Relaxed structures from a DFT study of Sn on B's site beside O on N's site in free-standing monolayer h-BN

They can include metastable forms and reference structures, such as a clean host or a free molecule. Learned potentials proposed many of the starting structures, and made any amorphous part.

A slab (B80N80OSn, charge -1, net moment 1 μB), relaxed in HSE06:
162
Lattice="22.4557 0 0 -11.2278 19.4472 0 0 0 16" pbc="T T F"
N -1.248 12.247 6.741
N 1.248 12.246 6.742
B -2.497 12.967 6.749
B 0 12.967 6.73
B 2.497 12.967 6.749
N -2.497 14.406 6.735
N 0 14.407 6.713
N 2.496 14.406 6.732
B -1.249 15.127 6.719
B 1.249 15.127 6.718
N -1.249 16.567 6.718
N 1.248 16.567 6.716
B -2.5 17.286 6.744
B 0 17.287 6.722
B 2.5 17.286 6.739
N 0 18.727 6.74
B 9.977 -0.001 6.762
B 12.478 -0.001 6.76
N 7.476 1.439 6.834
N 9.977 1.44 6.791
N 12.478 1.44 6.789
N 14.98 1.439 6.828
O 0 1.547 6.824
B 8.724 2.157 6.824
B 11.228 2.158 6.804
B 13.731 2.157 6.82
N 11.228 3.6 6.835
N 13.727 3.599 6.845
N -3.743 7.926 6.836
N -1.248 7.928 6.822
N 1.248 7.928 6.827
N 3.743 7.926 6.846
B -4.99 8.645 6.841
B -2.496 8.646 6.815
B 0 8.646 6.807
B 2.495 8.646 6.822
N -4.991 10.085 6.826
N -2.496 10.087 6.787
N 0 10.087 6.775
N 2.496 10.087 6.792
N 4.991 10.085 6.832
B -3.744 10.806 6.796
B -1.248 10.806 6.766
B 1.248 10.806 6.768
B 3.744 10.806 6.8
N -3.744 12.246 6.778
N 3.744 12.246 6.778
B -4.994 12.967 6.811
B 4.994 12.967 6.81
N -4.992 14.405 6.806
N 4.992 14.405 6.801
B -3.748 15.127 6.766
B 3.748 15.127 6.761
N -3.746 16.566 6.763
N 3.745 16.566 6.757
B -5 17.285 6.823
B 5 17.285 6.816
N -4.995 18.725 6.828
N -2.498 18.727 6.76
N 2.498 18.727 6.756
N 4.995 18.725 6.821
B -3.753 19.444 6.804
B 3.752 19.444 6.799
N 4.973 1.438 6.945
N 17.483 1.438 6.937
B 6.218 2.154 6.89
B 16.237 2.154 6.882
N -1.247 3.613 6.928
N 1.247 3.613 6.932
N 3.732 3.595 6.936
N 6.23 3.598 6.891
N 8.729 3.599 6.85
N 16.225 3.598 6.882
N 18.724 3.595 6.926
B -2.491 4.323 6.919
B 0 4.328 6.905
B 2.491 4.323 6.927
B 4.978 4.313 6.904
B 7.477 4.317 6.874
B 9.977 4.319 6.853
B 12.478 4.319 6.851
B 14.978 4.317 6.866
B 17.477 4.313 6.894
N -2.495 5.768 6.88
N 0 5.771 6.869
N 2.494 5.768 6.888
N 4.986 5.759 6.885
N 7.482 5.76 6.879
N 9.979 5.76 6.876
N 12.476 5.76 6.873
N 14.973 5.76 6.87
N 17.469 5.759 6.873
B -3.741 6.483 6.864
B -1.248 6.486 6.857
B 1.247 6.486 6.862
B 3.74 6.483 6.875
B 6.233 6.479 6.879
B 8.73 6.481 6.884
B 11.228 6.481 6.886
B 13.725 6.481 6.878
B 16.222 6.479 6.868
N 6.237 7.922 6.871
N 8.732 7.922 6.897
N 11.228 7.922 6.909
N 13.723 7.922 6.892
N 16.219 7.922 6.861
B 4.99 8.645 6.85
B 7.485 8.645 6.887
B 9.98 8.646 6.917
B 12.475 8.646 6.915
B 14.971 8.645 6.88
N 7.486 10.085 6.891
N 9.981 10.085 6.945
N 12.475 10.085 6.944
N 14.969 10.085 6.887
B -6.24 10.807 6.856
B 6.24 10.807 6.859
B 8.735 10.811 6.934
B 13.721 10.811 6.932
N -6.239 12.245 6.855
N 6.239 12.245 6.855
B -7.489 12.97 6.921
B 7.489 12.97 6.919
N -7.487 14.405 6.943
N 7.487 14.405 6.939
B -6.244 15.127 6.879
B 6.244 15.127 6.873
N -6.24 16.563 6.891
N 6.239 16.563 6.884
B -6.253 19.439 6.921
B 6.253 19.439 6.913
B 3.706 2.144 6.997
B 18.749 2.144 6.99
B -1.221 2.165 6.969
B 1.22 2.165 6.973
B 11.228 10.812 6.975
N 8.735 12.248 6.965
N 11.228 12.247 7.035
N 13.72 12.248 6.966
B 9.983 12.98 7.048
B 12.472 12.98 7.049
B -7.493 17.284 7.031
B 7.493 17.284 7.024
N -7.48 18.721 7.027
N 7.48 18.721 7.02
N 2.459 1.429 7.11
N 19.997 1.429 7.104
N 9.983 14.411 7.142
N 12.473 14.411 7.144
B -8.736 15.133 7.079
B 8.735 15.133 7.075
N -8.728 16.557 7.156
N 8.727 16.557 7.151
B 11.228 15.156 7.266
B -8.737 19.413 7.329
B 8.736 19.413 7.324
N 11.227 16.572 7.499
B -9.945 17.3 7.513
B 9.944 17.3 7.51
N -9.825 18.675 7.817
N 9.823 18.676 7.814
Sn 11.225 19.38 9.287

A slab (B80N80OSn, charge +1, net moment 1 μB), relaxed in rev-vdW-DF2:
162
Lattice="22.5838 0 0 -11.2919 19.5581 0 0 0 16" pbc="T T F"
B -2.512 8.696 6.838
B 0 8.698 6.833
B 2.512 8.696 6.838
N -5.02 10.142 6.837
N -2.51 10.143 6.807
N 0 10.144 6.797
N 2.51 10.143 6.807
N 5.02 10.142 6.837
B -3.766 10.868 6.816
B -1.255 10.868 6.792
B 1.255 10.868 6.792
B 3.766 10.868 6.816
N -3.766 12.316 6.813
N -1.256 12.318 6.78
N 1.256 12.318 6.78
N 3.766 12.316 6.813
B -2.512 13.041 6.796
B 0 13.043 6.778
B 2.512 13.041 6.796
N -2.512 14.491 6.805
N 0 14.491 6.783
N 2.512 14.491 6.805
B -3.767 15.215 6.846
B -1.255 15.215 6.798
B 1.255 15.215 6.798
B 3.767 15.215 6.846
N -1.256 16.664 6.815
N 1.256 16.664 6.815
B -2.512 17.387 6.849
B 0 17.388 6.822
B 2.512 17.387 6.849
N 0 18.836 6.843
B 7.525 0.001 6.926
B 10.037 0.001 6.863
B 12.547 0.001 6.863
B 15.059 0.001 6.927
N 7.52 1.449 6.945
N 10.035 1.449 6.879
N 12.549 1.449 6.879
N 15.064 1.449 6.945
B 8.778 2.172 6.908
B 11.292 2.173 6.879
B 13.806 2.172 6.909
N 8.78 3.62 6.908
N 11.292 3.621 6.884
N 13.804 3.62 6.909
B 7.526 4.345 6.929
B 10.037 4.344 6.89
B 12.547 4.344 6.89
B 15.058 4.345 6.929
N 5.016 5.792 6.933
N 7.526 5.793 6.904
N 10.037 5.793 6.885
N 12.547 5.793 6.885
N 15.058 5.793 6.904
N 17.567 5.792 6.933
B -3.768 6.525 6.914
B -1.257 6.528 6.921
B 1.257 6.528 6.921
B 3.768 6.525 6.914
B 6.274 6.518 6.9
B 8.782 6.517 6.888
B 11.292 6.517 6.883
B 13.802 6.517 6.888
B 16.31 6.518 6.9
N -3.765 7.97 6.862
N -1.255 7.971 6.855
N 1.255 7.971 6.855
N 3.765 7.97 6.862
N 6.273 7.966 6.872
N 8.782 7.966 6.883
N 11.292 7.965 6.888
N 13.801 7.966 6.883
N 16.311 7.966 6.872
B -5.02 8.693 6.854
B 5.02 8.693 6.854
B 7.529 8.691 6.875
B 10.038 8.689 6.894
B 12.546 8.689 6.894
B 15.055 8.691 6.875
N 7.529 10.14 6.88
N 10.038 10.138 6.919
N 12.546 10.138 6.919
N 15.055 10.14 6.88
B 6.276 10.864 6.862
B 8.783 10.863 6.919
B 11.292 10.862 6.949
B 13.8 10.863 6.919
B 16.308 10.864 6.862
N -6.275 12.313 6.879
N 6.275 12.313 6.879
B -5.021 13.039 6.852
B 5.021 13.039 6.852
B 7.529 13.035 6.944
B 15.055 13.035 6.944
N -5.023 14.489 6.873
N 5.023 14.489 6.873
N -3.769 16.663 6.868
N 3.769 16.663 6.868
B -5.021 17.387 6.939
B 5.021 17.387 6.939
N -2.513 18.836 6.873
N 2.513 18.836 6.874
B 6.266 2.173 7.006
B 16.318 2.173 7.007
N 6.268 3.62 6.982
N 16.315 3.62 6.982
B 5.017 4.345 6.997
B 17.567 4.345 6.997
N -2.511 5.801 6.954
N 0 5.803 6.963
N 2.511 5.801 6.953
N 8.785 12.312 6.965
N 11.292 12.31 7.017
N 13.799 12.312 6.965
B 10.04 13.034 7.044
B 12.544 13.034 7.044
N -7.529 14.482 6.993
N 7.529 14.482 6.994
B -6.277 15.209 6.951
B 6.277 15.209 6.951
N -6.278 16.66 6.996
N 6.278 16.66 6.997
N -5.023 18.836 6.966
N 5.023 18.836 6.967
B 5.018 -0.001 7.075
B 17.565 -0.001 7.076
N 5.005 1.45 7.102
N 17.579 1.45 7.102
N -1.258 3.643 7.141
N 1.258 3.642 7.141
N 3.758 3.619 7.086
N 18.826 3.619 7.086
B -2.519 4.362 7.055
B 0 4.37 7.081
B 2.519 4.362 7.055
B 8.78 15.197 7.122
B 13.803 15.197 7.122
B -7.526 17.379 7.14
B 7.526 17.379 7.14
B 3.751 2.173 7.194
B 18.832 2.173 7.194
N 10.039 14.481 7.16
N 12.545 14.481 7.16
N -8.777 16.642 7.225
N 8.777 16.642 7.225
N -7.521 18.832 7.185
N 7.521 18.832 7.185
B 11.292 15.207 7.282
N 2.485 1.449 7.401
N 20.099 1.449 7.401
B -1.264 2.228 7.358
B 1.264 2.228 7.358
N 11.292 16.643 7.52
B -10.008 17.352 7.531
B 10.008 17.352 7.531
B -8.759 19.531 7.476
B 8.759 19.531 7.476
O 0 1.611 7.563
N -9.894 18.747 7.864
N 9.894 18.747 7.864
Sn 0 0.013 9.222

A slab (B80N80OSn), relaxed in rev-vdW-DF2:
162
Lattice="22.5838 0 0 -11.2919 19.5581 0 0 0 16" pbc="T T F"
N -2.51 10.142 6.833
N 0 10.142 6.819
N 2.511 10.142 6.831
B -3.766 10.867 6.844
B -1.255 10.867 6.814
B 1.256 10.867 6.813
B 3.766 10.867 6.841
N -3.765 12.315 6.835
N -1.255 12.315 6.799
N 1.256 12.315 6.798
N 3.766 12.315 6.831
B -2.511 13.04 6.813
B 0 13.04 6.793
B 2.512 13.04 6.81
N -2.511 14.488 6.814
N 0 14.488 6.792
N 2.511 14.488 6.811
B -1.256 15.213 6.804
B 1.256 15.213 6.802
B 3.768 15.212 6.847
N -1.256 16.662 6.817
N 1.256 16.662 6.815
B -2.512 17.385 6.849
B 0 17.386 6.823
B 2.513 17.385 6.846
N 0 18.835 6.847
B 7.524 -0.001 6.929
B 10.036 0 6.87
B 12.548 0 6.868
B 15.06 -0.001 6.924
N 10.035 1.449 6.895
N 12.549 1.449 6.894
B 8.778 2.172 6.929
B 11.292 2.172 6.9
B 13.806 2.172 6.926
N 8.78 3.621 6.94
N 11.292 3.621 6.918
N 13.804 3.621 6.939
B 10.037 4.345 6.928
B 12.548 4.345 6.928
N 7.527 5.793 6.945
N 10.037 5.794 6.933
N 12.547 5.794 6.933
N 15.057 5.793 6.945
B -3.767 6.523 6.94
B -1.257 6.524 6.934
B 1.257 6.524 6.934
B 3.768 6.523 6.939
B 6.274 6.518 6.938
B 8.783 6.519 6.935
B 11.292 6.519 6.935
B 13.802 6.519 6.936
B 16.311 6.518 6.939
N -3.765 7.969 6.891
N -1.255 7.969 6.875
N 1.256 7.969 6.874
N 3.766 7.969 6.889
N 6.274 7.967 6.911
N 8.783 7.967 6.933
N 11.292 7.967 6.945
N 13.801 7.967 6.935
N 16.311 7.967 6.913
B -5.021 8.694 6.89
B -2.511 8.695 6.864
B 0 8.695 6.853
B 2.512 8.695 6.862
B 5.021 8.694 6.887
B 7.53 8.693 6.92
B 10.038 8.693 6.949
B 12.546 8.693 6.95
B 15.055 8.693 6.923
N -5.02 10.141 6.871
N 5.02 10.141 6.867
N 7.53 10.142 6.922
N 15.055 10.142 6.926
B -6.275 10.867 6.9
B 6.276 10.867 6.895
N -6.275 12.314 6.907
N 6.276 12.314 6.902
B -5.021 13.039 6.872
B 5.022 13.039 6.867
N -5.021 14.487 6.883
N 5.022 14.487 6.878
B -3.767 15.212 6.851
N -3.767 16.661 6.867
N 3.768 16.661 6.862
B -5.023 17.384 6.938
B 5.024 17.384 6.932
N -2.512 18.835 6.874
N 2.512 18.835 6.871
N 7.521 1.449 6.957
N 15.063 1.449 6.953
B 6.264 2.171 7.026
B 16.32 2.171 7.022
N 6.27 3.62 7.01
N 16.315 3.62 7.007
B 5.017 4.343 7.023
B 7.526 4.345 6.963
B 15.058 4.345 6.962
B 17.567 4.343 7.021
N -2.511 5.799 6.969
N 0 5.799 6.967
N 2.511 5.799 6.97
N 5.017 5.792 6.963
N 17.567 5.792 6.963
N 10.038 10.141 6.974
N 12.546 10.141 6.976
B 8.785 10.868 6.966
B 11.292 10.868 7.006
B 13.8 10.868 6.969
N 8.785 12.316 7.006
N 13.799 12.316 7.009
B -7.53 13.039 6.975
B 7.531 13.039 6.97
N -7.529 14.484 7.014
N 7.53 14.484 7.009
B -6.277 15.21 6.962
B 6.277 15.21 6.956
N -6.275 16.658 6.999
N 6.275 16.658 6.992
N -5.021 18.834 6.964
N 5.022 18.834 6.958
N 5.007 1.449 7.118
N 17.577 1.449 7.113
N -1.259 3.638 7.132
N 1.259 3.638 7.133
N 3.759 3.618 7.104
N 18.826 3.618 7.101
B -2.518 4.358 7.064
B 0 4.361 7.074
B 2.519 4.358 7.066
N 11.292 12.314 7.075
B 10.04 13.043 7.095
B 12.545 13.043 7.096
B 8.782 15.206 7.15
B 7.528 17.377 7.146
B -6.274 19.554 7.08
B 6.275 19.554 7.074
B 3.751 2.168 7.213
B 18.834 2.167 7.209
N 10.04 14.487 7.208
N 12.545 14.487 7.21
B 13.802 15.206 7.154
B -7.528 17.377 7.152
N -7.515 18.829 7.192
N 7.516 18.829 7.186
B -1.267 2.218 7.342
B 1.268 2.218 7.344
B 11.292 15.219 7.344
N -8.775 16.645 7.256
N 8.776 16.645 7.252
N 2.489 1.447 7.419
N 20.095 1.447 7.415
O 0 1.601 7.509
B -8.753 19.518 7.525
B 8.753 19.518 7.521
N 11.292 16.65 7.608
B -9.998 17.364 7.61
B 9.998 17.364 7.607
N -9.871 18.751 7.94
N 9.871 18.751 7.937
Sn -0.001 0.05 9.208

A slab (B80N80OSn, charge -1, net moment 1 μB), relaxed in rev-vdW-DF2:
162
Lattice="22.5838 0 0 -11.2919 19.5581 0 0 0 16" pbc="T T F"
B 10.034 -0.002 6.749
B 12.55 -0.002 6.74
N -1.255 12.316 6.746
N 1.255 12.316 6.745
B 0 13.04 6.734
N -2.51 14.488 6.747
N 0 14.488 6.718
N 2.511 14.488 6.739
B -1.256 15.212 6.726
B 1.256 15.212 6.72
N -1.256 16.661 6.721
N 1.256 16.661 6.714
B -2.514 17.384 6.748
B 0 17.385 6.717
B 2.514 17.384 6.734
N 0 18.834 6.727
N 2.513 18.833 6.741
N 7.519 1.447 6.823
N 10.034 1.448 6.769
N 12.55 1.448 6.759
N 15.065 1.447 6.799
O 0.001 1.548 6.82
B 8.774 2.169 6.804
B 11.292 2.17 6.774
B 13.81 2.169 6.786
N 8.779 3.62 6.823
N 11.292 3.62 6.798
N 13.805 3.62 6.806
N 16.318 3.619 6.848
B 10.035 4.343 6.82
B 12.549 4.343 6.811
B 15.064 4.342 6.828
N 10.036 5.793 6.843
N 12.548 5.794 6.835
N 15.059 5.793 6.835
N 17.569 5.792 6.846
B -3.762 6.52 6.844
B -1.254 6.522 6.844
B 13.804 6.518 6.844
B 16.315 6.517 6.84
N -3.764 7.971 6.823
N -1.255 7.973 6.814
N 1.255 7.973 6.82
N 3.764 7.971 6.838
N 16.311 7.968 6.842
B -5.019 8.694 6.83
B -2.51 8.695 6.807
B 0 8.695 6.802
B 2.51 8.695 6.817
B 5.019 8.694 6.844
N -5.02 10.143 6.825
N -2.51 10.144 6.786
N 0 10.144 6.774
N 2.51 10.144 6.791
N 5.02 10.143 6.833
B -3.766 10.868 6.799
B -1.255 10.868 6.767
B 1.255 10.868 6.769
B 3.766 10.868 6.803
N -3.765 12.315 6.789
N 3.765 12.315 6.787
B -5.022 13.041 6.829
B -2.511 13.04 6.759
B 2.512 13.04 6.755
B 5.022 13.041 6.823
N -5.02 14.487 6.829
N 5.02 14.486 6.816
B -3.769 15.212 6.782
B 3.769 15.212 6.769
N -3.766 16.66 6.777
N 3.767 16.659 6.76
B -5.028 17.383 6.838
B 5.028 17.383 6.816
N -5.023 18.831 6.835
N -2.512 18.833 6.758
N 5.023 18.831 6.811
B -3.773 19.555 6.802
B 3.774 19.555 6.78
N 5.002 1.446 6.942
N 17.582 1.446 6.916
B 6.254 2.166 6.879
B 16.33 2.166 6.853
N -1.254 3.632 6.909
N 1.254 3.632 6.918
N 3.754 3.616 6.923
N 6.266 3.619 6.875
N 18.83 3.616 6.901
B -2.506 4.347 6.899
B 2.506 4.347 6.915
B 5.007 4.338 6.889
B 7.52 4.342 6.851
B 17.577 4.338 6.864
B 0 4.351 6.889
N -2.509 5.8 6.861
N 0 5.803 6.855
N 2.509 5.8 6.876
N 5.015 5.792 6.869
N 7.525 5.793 6.856
B 1.255 6.522 6.851
B 3.762 6.52 6.863
B 6.269 6.516 6.862
B 8.78 6.518 6.859
B 11.292 6.519 6.853
N 6.273 7.968 6.859
N 8.782 7.968 6.879
N 11.292 7.968 6.885
N 13.802 7.968 6.868
B 7.528 8.694 6.877
B 10.037 8.695 6.903
B 12.547 8.696 6.898
B 15.056 8.694 6.865
N 7.529 10.143 6.893
N 10.038 10.143 6.946
N 12.546 10.143 6.943
N 15.055 10.143 6.886
B -6.275 10.869 6.861
B 6.275 10.869 6.866
B 8.785 10.873 6.942
B 13.799 10.873 6.939
N -6.275 12.315 6.873
N 6.275 12.315 6.871
B -7.531 13.044 6.946
B 7.531 13.044 6.94
B -6.279 15.213 6.905
B 6.279 15.213 6.89
N -6.274 16.657 6.914
N 6.275 16.657 6.894
B -6.288 19.55 6.924
B 6.289 19.55 6.9
B -1.229 2.177 6.955
B 1.229 2.177 6.963
B 3.729 2.157 6.99
B 18.855 2.157 6.968
B 11.292 10.873 6.983
N 8.785 12.318 6.986
N 13.799 12.318 6.987
N -7.529 14.487 6.975
N 7.529 14.487 6.964
B -7.535 17.382 7.049
B 7.535 17.382 7.031
N -7.522 18.828 7.035
N 7.523 18.828 7.014
N 2.474 1.438 7.105
N 20.109 1.438 7.09
N 11.292 12.317 7.058
B 10.04 13.053 7.075
B 12.544 13.053 7.077
B -8.785 15.219 7.11
B 8.785 15.219 7.101
N 10.039 14.493 7.174
N 12.544 14.493 7.179
N -8.777 16.652 7.181
N 8.777 16.653 7.169
B 11.292 15.242 7.299
B -8.786 19.526 7.331
B 8.785 19.527 7.316
N 11.291 16.668 7.527
B -10.003 17.4 7.534
B 10.001 17.4 7.527
N -9.881 18.787 7.82
N 9.878 18.788 7.811
Sn 11.286 19.534 9.286
